Simulation summary

When a Nb interstitial in silicon (Si) (charge 0, spin 1/2, about C3v symmetry, nucleus: Si with 4 Si at 2.36 Å, 5.93 Å from the atom with the most spin, mean of 3 alike) is calculated with hybrid DFT (HSE06) (remark: sensitive to the k-mesh; the isotropic part lacks core polarization), the Si-29 contact hyperfine constant is -10.4 MHz and the b(²⁹Si) (A∥ = a + 2b) is -0.69 MHz.